{"formula": "MgHfFe2Si2H2 (001) surface", "sg": "P4mm", "xc": "DFT-PBEsol", "surface energy [J/m²]": 1.12}
{"formula": "CoAu2Te5", "sg": "P-1", "xc": "r²SCAN+rVV10", "volume [Å³ per atom]": 26.0}
{"formula": "FeB3", "sg": "Pmn2_1", "xc": "DFT-r2SCAN", "volume [Å³ per atom]": 7.4}
{"formula": "LiSiBO4", "sg": "Pc", "xc": "DFT-r2SCAN", "energy of formation [eV per atom]": -2.77}